compound	symmetry	case	observed	theory	result
alpha-N	Pa-3	at 3 GPa	N2 (face-centred cubic, Pa-3) at ambient pressure: density 1.026 g/cm³ (single crystal); N2 (α-N, Pa-3) at ambient pressure: a = 5.661 Å	HSE06+D3	lattice constant a 5.035 Å; density 1.458 g/cm³; mean distance to the nearest neighbour 1.100 Å
CaZr2Ir2	I4/mmm	-	-	r2SCAN meta-GGA	lattice constant a 4.510 Å; lattice constant c 11.02 Å; density 8.992 g/cm³; mean distance to the nearest neighbour 2.789 Å; shortest distance from Ca to its first shell of neighbours 3.436 Å; longest distance from Ca to its first shell of neighbours 3.561 Å
AlB4N3P2	R3m	-3% biaxial strain in the (0001) plane	-	r2SCAN meta-GGA	lattice constant a 2.872 Å; lattice constant c 36.37 Å; density 3.339 g/cm³; mean distance to the nearest neighbour 1.696 Å; shortest distance from B to its first shell of neighbours 1.545 Å; longest distance from B to its first shell of neighbours 1.961 Å
NaO (sodium peroxide)	C2/m	-	NaO (P-62m): density 2.61 g/cm³	r2SCAN meta-GGA	lattice constant a 6.476 Å; lattice constant b 4.178 Å; lattice constant c 4.376 Å; density 2.396 g/cm³; mean distance to the nearest neighbour 1.915 Å; mean distance from Na to its 5 nearest neighbours 2.321 Å
Zr3InN	Pmmm	-	-	r2SCAN meta-GGA	lattice constant a 3.340 Å; lattice constant b 4.390 Å; lattice constant c 6.390 Å; density 7.133 g/cm³; mean distance to the nearest neighbour 2.423 Å
TaNiSi	F-43m	-	-	r2SCAN meta-GGA	lattice constant a 5.630 Å; density 9.967 g/cm³; mean distance to the nearest neighbour 2.438 Å; shortest distance from Ta to its first shell of neighbours 2.438 Å; longest distance from Ta to its first shell of neighbours 2.438 Å
Cu3O	P-31m	at 6 GPa	-	r2SCAN meta-GGA	lattice constant a 4.663 Å; lattice constant c 4.397 Å; density 8.288 g/cm³; mean distance to the nearest neighbour 2.036 Å; shortest distance from O to its first shell of neighbours 2.036 Å; longest distance from O to its first shell of neighbours 2.036 Å
ZnMoN2	P63/mmc	+0.5% biaxial strain in the (0001) plane	-	r2SCAN meta-GGA	lattice constant a 2.924 Å; lattice constant c 10.69 Å; density 7.947 g/cm³; mean distance to the nearest neighbour 2.138 Å; shortest distance from Mo to its first shell of neighbours 2.124 Å; longest distance from Mo to its first shell of neighbours 2.124 Å
Mn2N (dimanganese nitride)	P63/mmc	+3.6% biaxial strain in the (0001) plane	unstrained Mn2N (phase not stated): density 6.51 g/cm³ (X-ray); unstrained Mn2N (ζ, hP3, P63/mmc): a = 2.83 Å	r2SCAN meta-GGA	lattice constant a 2.700 Å; lattice constant c 8.598 Å; density 7.580 g/cm³; mean distance to the nearest neighbour 1.973 Å; shortest distance from N to its first shell of neighbours 1.973 Å; longest distance from N to its first shell of neighbours 1.973 Å
Sr2Bi2O7	Imma	-1.6% uniaxial strain along [001]	-	HSE06 hybrid DFT	lattice constant a 7.792 Å; lattice constant b 10.84 Å; lattice constant c 7.745 Å; density 7.159 g/cm³; mean distance to the nearest neighbour 2.133 Å; shortest distance from O to its first shell of neighbours 2.025 Å
Al3BN4	P-43m	at 4.5 GPa	-	r2SCAN meta-GGA	lattice constant a 4.167 Å; density 3.392 g/cm³; mean distance to the nearest neighbour 1.728 Å; shortest distance from B to its first shell of neighbours 1.647 Å; longest distance from B to its first shell of neighbours 1.647 Å; change in volume -1.805 %
Ba2CaSnSe4	P2/m	-	-	r2SCAN meta-GGA	lattice constant a 7.722 Å; lattice constant b 4.471 Å; lattice constant c 7.780 Å; density 4.911 g/cm³; mean distance to the nearest neighbour 3.107 Å; β of the conventional cell 109.4 °